Calculated properties

compound & space group & case & theory & remark & result \\
\hline
cubic InAl3As4 & P-43m & platinum-on-aluminum substitution (Pt_{Al}), ordered phase of the alloy, optimal growth conditions for incorporation, chemical potentials of -1.24 eV (Pt) and -0.98 eV (Al) relative to their elemental references & r2SCAN with HSE06 band edges + a polaron self-interaction correction & not checked against measurements & defect formation energy at the valence band maximum (q = 0) 2.68 eV; midgap formation energy 2.68 eV \\
tetragonal MgZnSe2 & P-4m2 & phosphorus at an interstitial site (P_{i}), ordered alloy, chemical potentials referenced to the elemental phases & HSE06 & a lower state may be missing; the guest may have taken a host atom's site; not checked against measurements & defect formation energy at the valence band maximum (q = +3) 0.65 eV \\
cubic Mg3CdTe4 & P-43m & nitrogen at an interstitial site (N_{i}), ordered alloy, at the chemical-potential limit that minimizes the defect formation energy, μ_N = -1.03 eV referenced to the element & r2SCAN+rVV10 with HSE06 band edges & a lower state may be missing; an unsure finite-size correction; not checked against measurements & defect formation energy at the valence band maximum (q = -3) 10.42 eV \\
ferroelectric SrBi2Ta2O9 & - & silver-on-bismuth substitution (Ag_{Bi}), under the most favourable growth conditions for the dopant, Δμ_Ag = 0 eV and Δμ_Bi = -1.73 eV relative to the elemental phases & r2SCAN with HSE06 band edges & not checked against measurements & defect formation energy at the valence band maximum (q = +4) -0.24 eV; defect formation energy at the valence band maximum (q = +3) -0.35 eV; defect formation energy at the valence band maximum (q = +2) 0.49 eV; defect formation energy at the valence band maximum (q = +1) 2.17 eV; defect formation energy at the valence band maximum (q = 0) 2.25 eV; defect formation energy at the valence band maximum (q = -1) 3.99 eV \\
BN & F-43m & interstitial Ar, in the growth that favours it most, with chemical potentials relative to the elements of 0 eV for Ar & r2SCAN with HSE06 band edges & a lower state may be missing; not checked against measurements & defect formation energy at the valence band maximum (q = +1) 21.92 eV; midgap formation energy 24.82 eV \\
cubic CeO2 & - & Pb on Ce's site, in the growth that favours it most, with chemical potentials relative to the elements of -1.39 eV for Pb and -8.97 eV for Ce & r2SCAN with HSE06 band edges & not converged with the cell's size; not checked against measurements & defect formation energy at the valence band maximum (q = +4) -0.87 eV \\
orthorhombic MgZnO2 & Pmc2_1 & boron-on-oxygen substitution (B_{O}), ordered alloy, 2a site coordinated by 2 Mg and 2 Zn at an average distance of 1.98 Å, under the growth conditions most favorable for this defect, Δμ_B = -2.01 eV and Δμ_O = -3.28 eV relative to the elemental phases & r2SCAN with HSE06 band edges & the host itself is unstable; the chemical potentials are unsure; an unsure finite-size correction; not checked against measurements & defect formation energy at the valence band maximum (q = +4) -3.30 eV; defect formation energy at the valence band maximum (q = +3) -2.33 eV; midgap formation energy 3.47 eV \\
tetragonal Al2SbAs & P-4m2 & silicon-on-aluminum substitution (Si_{Al}), ordered phase of the alloy, optimal growth conditions for incorporation, chemical potentials of 0 eV (Si) and -0.48 eV (Al) relative to their elemental references & r2SCAN+rVV10 with HSE06 band edges & not checked against measurements & defect formation energy at the valence band maximum (q = +1) 0.02 eV; midgap formation energy 0.69 eV \\
GaAlSb2 & P-4m2 & interstitial Mg, an ordered alloy, in the growth that favours it most, with chemical potentials relative to the elements of -0.54 eV for Mg & r2SCAN+rVV10 with HSE06 band edges & a lower state may be missing; the guest may have taken a host atom's site; not checked against measurements & defect formation energy at the valence band maximum (q = 0) 1.52 eV; midgap formation energy 1.52 eV \\
rhombohedral Bi2Te3 & - & argon at an interstitial site (Ar_{i}), growth conditions chosen to minimise the dopant's formation energy, Ar chemical potential 0 eV referenced to the element & r2SCAN+rVV10 with HSE06 band edges & a lower state may be missing; not converged with the cell's size; not checked against measurements & defect formation energy at the valence band maximum (q = +2) 1.92 eV; defect formation energy at the valence band maximum (q = 0) 1.91 eV; midgap formation energy 1.91 eV \\
alpha-Bi2Se3 & - & rhodium-on-bismuth substitution (Rh_{Bi}), under the most favourable growth conditions for the dopant, Δμ_Rh = -0.63 eV and Δμ_Bi = -0.39 eV relative to the elemental phases & r2SCAN+rVV10 with HSE06 band edges & the defect may not keep this charge in a larger cell; not checked against measurements & defect formation energy at the valence band maximum (q = +4) 1.95 eV; defect formation energy at the valence band maximum (q = +3) 1.67 eV; defect formation energy at the valence band maximum (q = +1) 1.26 eV \\
cubic Al4Sb3As & P-43m & tin-on-arsenic substitution (Sn_{As}), ordered phase of the alloy, optimal growth conditions for incorporation, chemical potentials of 0 eV (Sn) and -1.22 eV (As) relative to their elemental references & r2SCAN+rVV10 with HSE06 band edges & not checked against measurements & defect formation energy at the valence band maximum (q = 0) 0.84 eV; defect formation energy at the valence band maximum (q = -1) 1.25 eV; midgap formation energy 0.53 eV \\
HfZrO4 & Cmmm & potassium-on-zirconium substitution (K_{Zr}), under the most favourable growth conditions for the dopant, Δμ_K = -2.19 eV and Δμ_Zr = -9.04 eV relative to the elemental phases & r2SCAN with HSE06 band edges & the host itself is unstable; the chemical potentials are unsure; not checked against measurements & defect formation energy at the valence band maximum (q = -1) 8.21 eV; defect formation energy at the valence band maximum (q = -3) 9.73 eV; midgap formation energy 1.78 eV \\
Ga3AlP4 & P-43m & Li on Al's site, an ordered alloy, in the growth that favours it most, with chemical potentials relative to the elements of -1.19 eV for Li and -1.38 eV for Al & r2SCAN with HSE06 band edges & not checked against measurements & defect formation energy at the valence band maximum (q = +3) 2.73 eV; defect formation energy at the valence band maximum (q = +2) 2.87 eV; defect formation energy at the valence band maximum (q = +1) 2.88 eV; defect formation energy at the valence band maximum (q = -2) 3.77 eV; midgap formation energy 1.49 eV \\
tetragonal Zn2SnO4 & P4_122 & iridium-on-zinc substitution (Ir_{Zn}), site 4a, first shell 6 × O at 2.13 Å on average, in the dopant's best-case growth limit, with Ir at 0 eV and Zn at -1.86 eV versus their elemental reference phases & r2SCAN with HSE06 band edges & an unsure finite-size correction; not checked against measurements & defect formation energy at the valence band maximum (q = +3) -3.76 eV \\
2H-MoSe2 & P6_3/mmc & iridium-on-molybdenum substitution (Ir_{Mo}), using elemental reference phases for the atomic chemical potentials & HSE06 & a hybrid suits this metal reservoir poorly; not checked against measurements & defect formation energy at the valence band maximum (q = +1) 2.60 eV \\
MgZn7Se8 & F-43m & Ta on Mg's site, an ordered alloy, in the growth that favours it most, with chemical potentials relative to the elements of -0.07 eV for Ta and -1.49 eV for Mg & r2SCAN with HSE06 band edges & an unsure finite-size correction; not checked against measurements & defect formation energy at the valence band maximum (q = +3) -1.03 eV \\
rhombohedral LaAlO3 & R-3c & ruthenium-on-lanthanum substitution (Ru_{La}), under the most favourable growth conditions for the dopant, Δμ_Ru = 0 eV and Δμ_La = -7.09 eV relative to the elemental phases & r2SCAN with HSE06 band edges & not checked against measurements & defect formation energy at the valence band maximum (q = +3) -1.07 eV; defect formation energy at the valence band maximum (q = +2) 0.14 eV; defect formation energy at the valence band maximum (q = +1) 1.08 eV; defect formation energy at the valence band maximum (q = 0) 3.03 eV; defect formation energy at the valence band maximum (q = -1) 5.78 eV; defect formation energy at the valence band maximum (q = -2) 9.47 eV \\
Si2CN4 & Aea2 & Pt on Si's site, with chemical potentials relative to the elements of 0 eV for Pt and -2.98 eV for Si & r2SCAN with HSE06 band edges & not converged with the cell's size; the host itself is unstable; the chemical potentials are unsure; not checked against measurements & defect formation energy at the valence band maximum (q = +2) 3.95 eV \\
cubic GaAl3P4 & P-43m & iridium-on-aluminum substitution (Ir_{Al}), ordered phase of the alloy, optimal growth conditions for incorporation, chemical potentials of -1.21 eV (Ir) and -0.86 eV (Al) relative to their elemental references & r2SCAN with HSE06 band edges & the defect may not keep this charge in a larger cell; an unsure finite-size correction; not checked against measurements & defect formation energy at the valence band maximum (q = -3) 9.81 eV \\